{"compound": "cubic PtS", "space_group": "#225", "method": "WC", "N(E) within ~0.4 eV of EF [states/eV per atom]": 0.479}